First-principles data

Crystal	System	Method	Remark	Electron barrier shift (positive for an increase in effective work function) [eV]
Ru vacancy in a stack of amorphous Al2O3 between Ru(0001) electrodes	electrode side of interface 1, 4.2 Å from the interface, 12 Ru neighbours, 10.5×10¹³ /cm²	LAK	one site in one model; only its sign was checked against measurements	0.00
a Ti vacancy in a stack of monoclinic HfO2(010) between TiN(001) electrodes with 7.5 more O per nm²	in the electrode's outer plane at interface 1, at a site bonded to 5 N + 1 O, 9.4×10¹³ per cm²	LAK	one site in one model; includes another atom's leaving its site; includes a wider rearrangement of the stack; another form of the defect shifts it differently; only its sign was checked against measurements	-0.12
F on O's site in a stack of amorphous HfO2 between Ru(0001) electrodes	4.0 Å from the electrode's outer plane at interface 1, in the amorphous HfO2, at a site bonded to 3 Hf, 10.5×10¹³ per cm²	DFT (r2SCAN)	one site in one model; the defect moves or rebonds away from this site; only its sign was checked against measurements	-0.06
substitutional Ti on the Zr site in the TiN(111)/orthorhombic Hf0.5Zr0.5O2/TiN(111) stack with 5.6 extra O atoms per nm²	3.0 Å from the electrode's outer plane at interface 2, at a site bonded to 6 O, 6.3×10¹³ per cm²	DFT-PBEsol	one site in one model; the oxide holds a little charge at the Fermi level; only its sign was checked against measurements	0.04
interstitial O in a stack of amorphous HfO2 and amorphous SiO2 between TiN(001) electrodes with 1.7 more O per nm²	4.2 Å from the electrode's outer plane at interface 1 (with the amorphous HfO2), in the amorphous HfO2, 8.6×10¹³ per cm²	hybrid DFT (HSE06)	one site in one model; the defect moves or rebonds away from this site; includes a wider rearrangement of the stack; another form of the defect shifts it differently; only its sign was checked against measurements	0.10